[r2SCAN] Hf4RhAu (P4/mmm, No. 123), neutral antisite Hf on the Rh sublattice, 24-atom cell: average displacement of first-nearest-neighbor atoms away from the defect site = 0.067 Å, maximum atomic displacement in the host lattice = 0.067 Å
[HSE06] RbMnO2 (P-1, No. 2), neutral missing Rb atom (7-fold site), 24-atom cell (remark: not the ground state): average displacement of first-nearest-neighbor atoms away from the defect site = 0.062 Å, maximum atomic displacement in the host lattice = 0.620 Å
[r2SCAN] Sn3TeSe3 (P21/m, No. 11), neutral missing Se atom (4-fold site), 28-atom cell: average displacement of first-nearest-neighbor atoms away from the defect site = 0.015 Å, maximum atomic displacement in the host lattice = 0.495 Å
[r2SCAN] Cu3Si (Pmmn), neutral Cu-on-Si antisite, 32-atom cell: average displacement of first-nearest-neighbor atoms away from the defect site = 0.015 Å, maximum atomic displacement in the host lattice = 0.048 Å
[PBEsol] CdHg3Zn2S6 (Cm, No. 8), neutral antisite Cd on the Zn sublattice (site 1 of 2), 36-atom cell: average displacement of first-nearest-neighbor atoms away from the defect site = 0.157 Å, maximum atomic displacement in the host lattice = 0.164 Å
[r2SCAN] Au5In6Sb4 (P1, No. 1), neutral missing Au atom (site 5 of 5), 30-atom cell: average displacement of first-nearest-neighbor atoms away from the defect site = -0.146 Å, maximum atomic displacement in the host lattice = 0.350 Å
[r2SCAN] Sr6SeTe5 (C2/m, No. 12), neutral antisite Se on the Te sublattice (site 3 of 3), 36-atom cell: average displacement of first-nearest-neighbor atoms away from the defect site = -0.095 Å, maximum atomic displacement in the host lattice = 0.102 Å
[r2SCAN] Sb4O5Br2 (P21/c, No. 14), neutral missing Br atom, 44-atom cell: average displacement of first-nearest-neighbor atoms away from the defect site = -0.535 Å, maximum atomic displacement in the host lattice = 0.558 Å
[r2SCAN] Sc6P3As2Sb (C2/m, No. 12), neutral missing P atom (site 2 of 2), 36-atom cell: average displacement of first-nearest-neighbor atoms away from the defect site = 0.110 Å, maximum atomic displacement in the host lattice = 0.150 Å
[r2SCAN] YZn3P3 (P63/mmc), neutral Zn vacancy (4-fold site), 42-atom cell: average displacement of first-nearest-neighbor atoms away from the defect site = 0.009 Å, maximum atomic displacement in the host lattice = 0.537 Å
[r2SCAN] Sr3Al2Hf3O12 (R3, No. 146), neutral missing Al atom (site 1 of 2), 40-atom cell: average displacement of first-nearest-neighbor atoms away from the defect site = 0.260 Å, maximum atomic displacement in the host lattice = 0.626 Å
[PBEsol] Sn2Si5CGe6 (P1, No. 1), neutral missing Si atom (site 5 of 5), 28-atom cell: average displacement of first-nearest-neighbor atoms away from the defect site = -0.518 Å, maximum atomic displacement in the host lattice = 1.890 Å
[r2SCAN] In3GaAl2P6 (Pm, No. 6), neutral missing P atom (site 2 of 6), 24-atom cell: average displacement of first-nearest-neighbor atoms away from the defect site = -0.184 Å, maximum atomic displacement in the host lattice = 0.520 Å
[r2SCAN] In5AlAs6 (Pm, No. 6), neutral missing As atom (site 3 of 6), 24-atom cell: average displacement of first-nearest-neighbor atoms away from the defect site = -0.183 Å, maximum atomic displacement in the host lattice = 0.576 Å
[r2SCAN] Pt13Ag3 (P-6m2, No. 187), neutral missing Ag atom (site 1 of 2), 48-atom cell: average displacement of first-nearest-neighbor atoms away from the defect site = -0.079 Å, maximum atomic displacement in the host lattice = 0.088 Å
[r2SCAN] ScNi4Au (F-43m, No. 216), neutral missing Ni atom, 24-atom cell: average displacement of first-nearest-neighbor atoms away from the defect site = -0.022 Å, maximum atomic displacement in the host lattice = 0.025 Å
[PBEsol] BaMnRhP2 (I-4m2), neutral P vacancy, 25-atom cell: average displacement of first-nearest-neighbor atoms away from the defect site = -0.053 Å, maximum atomic displacement in the host lattice = 0.103 Å
[r2SCAN] Mg6ZnAl (P-6m2, No. 187), neutral missing Al atom, 48-atom cell: average displacement of first-nearest-neighbor atoms away from the defect site = 0.003 Å, maximum atomic displacement in the host lattice = 0.060 Å
[r2SCAN] ScAgTe2 (R3m, No. 160), neutral missing Ag atom, 28-atom cell: average displacement of first-nearest-neighbor atoms away from the defect site = -0.032 Å, maximum atomic displacement in the host lattice = 0.081 Å
[r2SCAN] GaAl2N3 (P4/nmm, No. 129), neutral antisite Al on the Ga sublattice, 48-atom cell: average displacement of first-nearest-neighbor atoms away from the defect site = -0.035 Å, maximum atomic displacement in the host lattice = 0.049 Å
[r2SCAN] LaZnGa3 (P-1, No. 2), neutral missing Zn atom, 30-atom cell: average displacement of first-nearest-neighbor atoms away from the defect site = 0.066 Å, maximum atomic displacement in the host lattice = 0.267 Å
[r2SCAN] Sn4S3SeTe4 (Cm, No. 8), neutral missing Sn atom (site 3 of 3), 48-atom cell: average displacement of first-nearest-neighbor atoms away from the defect site = -0.244 Å, maximum atomic displacement in the host lattice = 2.415 Å
[r2SCAN] La8GeTe4S3 (R-3m, No. 166), neutral missing La atom (next to 1 Ge, 2 S and 3 Te), 32-atom cell: average displacement of first-nearest-neighbor atoms away from the defect site = 0.021 Å, maximum atomic displacement in the host lattice = 0.124 Å
[r2SCAN] Hf3Co2NiSi3 (P3m1, No. 156), neutral missing Hf atom (next to 3 Co, 1 Ni and 6 Si), 36-atom cell: average displacement of first-nearest-neighbor atoms away from the defect site = -0.267 Å, maximum atomic displacement in the host lattice = 0.869 Å